At the DFT (PBEsol) level, the (111) surface of Fe3Ge in Pm-3m (4.2 Å film) shows a work function of 4.83 eV.